Calculated properties

- Ba₂LaAcO₄I₂ [Amm2, No. 38]: B3LYP computed smallest direct gap 5.101 eV, median energy of the optical transitions 8.980 eV
- Pd3Co3Ni [I4mm]: MACE-MPA-0 (machine-learned potential) lowest optical phonon at the zone centre (negative if imaginary) 75.62 cm⁻¹
- Ir₃Pd₂Cu [P3̄m1, No. 164], 3 GPa: DFT (PBEsol) volume 13.7 Å³ per atom
- K₂MnSe₂ [Ibam, No. 72]: DFT (PBEsol) (remark: not the ground state) elastic Debye temperature 185.9 K
- MgLa₂O₄ [Cmce, No. 64]: DFT (PBEsol) computed band gap 3.30 eV
- Sr₃Li₂Fe₂O₅Se₂ [I4/mmm, No. 139]: DFT (r2SCAN) density of states within about 0.4 eV of the Fermi level 0.164 states/eV per atom, spin polarisation near the Fermi level -59.91 %, largest spin moment on one atom 3.958 μB
- Co₃Pt₂ [P3̄m1, No. 164], biaxially strained by -0.75% in the (0001) plane: WC density of states within about 0.2 eV of the Fermi level 0.933 states/eV per atom, spin polarisation near the Fermi level -36.70 %, largest spin moment on one atom 1.857 μB
- bcc Sb, 2 GPa: MN15-L density of states within about 0.2 eV of the Fermi level 0.592 states/eV per atom, mean Fermi velocity 14.99 10⁵ m/s